Task: estimate the r2SCAN meta-GGA result for titanium diffusing interstitially in MoSi2 [I4/mmm] (remark: not checked against measurements; may not be converged with the cell's size).
Answer: solution energy at the highest saddle (against bulk Ti) 7.02 eV

Q: What does optB86b-vdW on r²SCAN geometries give for molybdenum diffusing interstitially in ZrB2 [P6/mmm] (remark: not checked against measurements; may not be converged with the cell's size)?
A: The solution energy at the highest saddle (against bulk Mo) is 13.59 eV.

Task: estimate the optB86b-vdW on r²SCAN geometries result for cobalt diffusing interstitially in Ta [Im-3m] (remark: not checked against measurements).
Answer: solution energy at the highest saddle (against bulk Co) 2.57 eV